Computed values

Q: What does r²SCAN give for SrCe(AsO4)2 in I-4?
A: The formation energy is -2.38 eV per atom.

Q: What does r²SCAN+rVV10 give for C10H7Br3N2O in P-1?
A: The formation energy is 0.00 eV per atom.

Q: What does r²SCAN+U give for monoclinic erbium nickelate?
A: The formation energy is -2.56 eV per atom.

Q: What does r²SCAN give for Ca8Ag2Ga in C2/m?
A: The formation energy is -0.20 eV per atom.

Task: estimate the r²SCAN result for TiMnGe in P-62m.
Answer: formation energy -0.58 eV per atom

Q: What does r²SCAN+rVV10 give for Hg3TeS2F6 in P-3m1?
A: The formation energy is -1.39 eV per atom.

Q: What does r²SCAN+rVV10 give for C14H13AuCl2N4O2 in P-1?
A: The formation energy is -0.17 eV per atom.

Task: estimate the r²SCAN result for Hf2ZrZn in P4/mmm.
Answer: formation energy -0.11 eV per atom

Q: What does r²SCAN+U give for Cu3Cr4O12 in Im-3?
A: The formation energy is -1.55 eV per atom.

Task: estimate the r²SCAN result for Ga9As8N in P1.
Answer: formation energy -0.39 eV per atom

Q: What does r²SCAN give for Rh2HfGa in P4/mmm?
A: The formation energy is -0.90 eV per atom.

Q: What does r²SCAN give for Sr2FeN2 in C2/m?
A: The formation energy is -0.74 eV per atom.

Q: What does r²SCAN give for HfTiCu in P4/mmm?
A: The formation energy is -0.11 eV per atom.

In the lab, CsH (Fm-3m) shows a formation enthalpy of -56.5 kJ/mol (298 K).
Task: estimate the r²SCAN+rVV10 result for cesium hydride in Cmcm.
Answer: formation energy -0.28 eV per atom

Task: estimate the r²SCAN+rVV10 result for KTl2GaI4 in P2/m.
Answer: formation energy -0.83 eV per atom

Task: estimate the r²SCAN+rVV10 result for Ba2FeSbSe5 in Pnma.
Answer: formation energy -1.32 eV per atom